First-principles data

Q: What does a collision-limit estimate on CCSD(T)//PBE0-D3(BJ) give for the gas-phase reaction Si(NMe2)3(OAc) → Si(NMe2)3 + OAc (remark: not checked against measurements; the program warned about an electronic state)?
A: The upper bound on log10(k∞/s⁻¹) at 200 °C is -37.7, the upper bound on log10(k∞/s⁻¹) at 300 °C is -27.6 and the upper bound on log10(k∞/s⁻¹) at 400 °C is -20.5.

Task: estimate the r2SCAN with HSE06 band edges result for C on Mg's site in MgZn3Se4 (space group P-43m) (an ordered alloy, in the growth that favours it most, with chemical potentials relative to the elements of 0 eV for C and -2.91 eV for Mg) (remark: not checked against measurements).
Answer: E_f(q = +2, E_F = E_VBM) 2.63 eV, E_f(q = +1, E_F = E_VBM) 3.54 eV, E_f(q = 0, E_F = E_VBM) 4.93 eV, E_f(q = -1, E_F = E_VBM) 6.42 eV, E_f(q = -2, E_F = E_VBM) 8.77 eV and midgap formation energy 4.86 eV

Q: What does CCSD(T)//ωB97X-D3(BJ) give for the gas-phase conversion of SiHI₂NH₂ to SiI₂(NH₂)₂ via protonolysis by NH₃ with release of H₂?
A: The ΔH_rxn at 298 K is -64.9 kJ mol⁻¹.

Q: What does harmonic transition-state theory on rev-vdW-DF2 give for the reaction HCl* → Cl* + H* on Ru/Si-terminated CsCl-type RuSi(110) precovered with 8.2 Cl per nm² (0.97 nm² of surface per periodic cell) (remark: this method missed its lab check on clean surfaces' barriers; the surface itself rearranges; the layer rearranges into a higher form than its reference, and a lower one may exist; the layer rearranges into a lower form than its reference; the layer has a lower arrangement that the search missed; the search may have missed a lower arrangement of the layer)?
A: The base-10 logarithm of the per-site reverse rate constant in s⁻¹ at 300 °C and unit coverages is 10.9.

Task: estimate the HSE06 on r2SCAN geometries result for InAlP₂:Ge (P-4m2, 12.5% of Al sites, [Ge] = 1.4×10²¹ cm⁻³) (chemically ordered alloy, periodic neutral impurities, r2SCAN lattice of the undoped host, spin-orbit coupling neglected) (remark: not checked against measurements).
Answer: total magnetization per dopant atom 0.99 Bohr magnetons, Ge magnetic moment 0.17 Bohr magnetons and moment carried by the atoms neighbouring germanium 0.30 Bohr magnetons

Q: What does r2SCAN-D4/SMD//B3LYP-D4 give for aqueous-phase Si-N cleavage by HF + HCl in Si(NHSiH₃)₂(NH₂)-NHSiH₃ (SiN cluster model) (explicit solvation by 3 extra waters, 1 molar etchant in preassociated form, associative channel) (remark: this method missed its lab check)?
A: The relative Gibbs energy of TS3 (Si-N scission, 25 °C, separated reactants = 0) is -49.6 kJ mol⁻¹ and the product-complex free energy at 25 °C, referenced to the free reactants is -111.4 kJ mol⁻¹.

Task: estimate the HSE result for O-site N near the a-HfO₂/a-SiO₂ interface (distance to interface 1 = 1.3 Å, in a-HfO₂, Hf coordination number 3) (remark: one site in one model; a metastable level; a nearby site is lower; a lower state of another sort isn't counted; includes a wider rearrangement of the stack; not converged with the cell's size; an unsure charge correction; this method missed its lab check; includes rebonding).
Answer: vertical charge transition level above the VBM of amorphous HfO₂ (charge +5 → +4) 3.48 eV, reorganisation energy released in charge state +4 after vertical charge transition from +5 1.51 eV, vertical charge transition level above the VBM of amorphous HfO₂ (charge +4 → +5) -0.03 eV, reorganisation energy released in charge state +5 after vertical charge transition from +4 1.99 eV and total mass-weighted displacement, +5/+4 13.9 amu^½ Å

Task: estimate the optB86b-vdW on r2SCAN geometries result for Y substituting for Ti in titanium(IV) carbide (space group #225) (element-rich limits at μ_i = μ_i(pure element) or where a vacancy formation energy reaches zero, other compounds neglected) (remark: not checked against measurements).
Answer: dissolution energy of Y from bulk Y (Ti-rich) 2.20 eV and dissolution energy of Y from bulk Y (C-rich) 1.33 eV

Q: What does r²SCAN give for an O atom (bonded to 2 In and 1 Ga; 3.02 Å from the defect) at an O vacancy holding one H (charge +1; as H on metal; the missing O was bonded to 3 Ga; nearest metals Ga at 1.9 Å, Ga at 1.9 Å, Ga at 2.6 Å, In at 3.2 Å and Ga at 3.3 Å) in a-InGaO (In:Ga = 1:2) (remark: such values missed their lab check; a learned potential made the glass)?
A: The ¹⁷O quadrupole coupling C_Q (eQV_zz/h) is 5.54 MHz and the EFG asymmetry parameter η is 0.17.

Q: What does r2SCAN+rVV10 give for a 5-atom Zn cluster on hydroxylated monoclinic HfO2(-111), with 2.3 terminal OH and 2.3 bridging OH per nm² (lowest heaped or upright form)?
A: The minimum Zn–Zn distance within the cluster is 2.46 Å, the nearest-neighbor distance to a surface O atom is 2.05 Å, the cluster charge by Bader (QTAIM) partitioning is 0.27 e, the Hirshfeld-partitioned net spin moment on the supported cluster is 0.0 Bohr magnetons and the energy to detach the cluster from the support with its shape held frozen (positive if bound) is 2.37 eV.

Task: estimate the r2SCAN-D4/SMD//B3LYP-D4 result for the aqueous cleavage of the Si-O bond of Si(CH3)(OH)2-OH (a cluster model of a low-k organosilicate) by OH⁻ (3 added explicit waters, c(etchant) = 1 mol/L, along the associative path) (remark: this method missed its lab check; the change with temperature is unreliable).
Answer: log10 of the per-bond transition state theory rate in s⁻¹ at 80 °C in 1 M etchant 4.4

Task: estimate the PBEsol on r2SCAN geometries result for vacancy-mediated migration of La in Nb₄N₃ (space group #139) (substitutional on the Nb site, paired with V_Nb) (remark: not checked against measurements).
Answer: solute–vacancy binding enthalpy at 0 K (positive when the pair is bound) 0.23 eV

Q: What does GGA-PBEsol give for interstitial Ar diffusion in cubic boron nitride (path: the lowest for long-range travel, charge 0) (remark: a rival form or path lies close; not checked against measurements)?
A: The minimum eigenvalue of ΔP_ij = P_ij(saddle) − ⟨P_ij(ground state)⟩, averaged over orientations, P being the elastic dipole tensor (positive for expansion) is -25.5 eV, the intermediate principal component of the activation elastic dipole, saddle point minus orientation-averaged ground state (positive if it expands the crystal) is -3.4 eV and the largest eigenvalue of ΔP_ij = P_ij(saddle) − ⟨P_ij(ground state)⟩ averaged over orientations (positive for lattice expansion) is 35.3 eV.

Q: What does ωB97M-V//r2SCAN+rVV10 give for the reaction O-Co(iPr-amd)* + HCOOH → O-Co(O2CH)* + HiPr-amd (co-reactant's ligand exchange; following O-H* + Co(iPr-amd)2 → O-Co(iPr-amd)* + HiPr-amd; the grafted Co is bonded to one O and one OH of the surface; iPr-amd = N,N'-diisopropylacetamidinato) on α-cristobalite SiO₂(101) with 4.9 single Si-OH groups per nm² (cell cross-section 1.63 nm² parallel to the surface) (remark: r2SCAN+rVV10 missed its lab check on barriers; a lower path may exist; the reference surface isn't in its lowest form; the reference surface relaxed to a lower form)?
A: The E_a from the adsorbed state is 0.10 eV, the ΔE_TS with reactants at infinite separation as reference is -0.53 eV, the reverse barrier from the adsorbed products is 0.88 eV and the overall barrier height, largest energy difference between any state and a later, higher one, counting desorption is 1.67 eV.

Q: What does r2SCAN+rVV10 give for one Ar atom on a free-standing trigonal-prismatic (1H) WSe₂ monolayer with one missing Se in each face at the closest possible spacing (at the equilibrium physisorption geometry)?
A: The total spin magnetic moment is 0.00 Bohr magnetons.

Q: What does r²SCAN give for boron diffusion along the CSL heterointerface of Ru(0001) and N-terminated TiN(111) (domain-matched at 16:13 surface unit cells, 13.9° twist, TiN carrying strains of 0.3% and 0.3%) (remark: this method missed its lab check; an idealized interface)?
A: The ΔE_seg (reference: most stable solute site in bulk Ru, negative = segregation favored) is -0.70 eV.